Simulation summary

TiTaAl6 (C2/m) / MS-B86bl (remark: doubtful: it includes the strain energy of another functional's geometry) / formation energy -0.4 eV/atom
CaLaNi₂Si₄ (Amm2) / r²SCAN / formation energy -0.7 eV/atom
CuAl5 (C2/m) / MACE-MPA-0 (machine-learned potential) / formation energy 0.0 eV/atom
AlGaN₄Sc₂ (P3m1) / RPA@r2SCAN / formation energy -1.4 eV/atom
C₂NaPdRb (P3m1) / vdW-DF-cx / formation energy 0.1 eV/atom
AlGa₄InP₄Sb₂ (C2) / PBEsol / formation energy -0.2 eV/atom
Cd₇S₅Se₂ (R3m) / GAM (remark: doubtful: it includes the strain energy of another functional's geometry) / formation energy -0.5 eV/atom
BiF₁₂MgSb (P1) / LDA (remark: doubtful: it includes the strain energy of another functional's geometry) / formation energy -2.6 eV/atom